When BiInS3 [Cm] is calculated with r2SCAN+D3(BJ), the average bond length from In to its 3 closest atoms is 2.559 angstrom.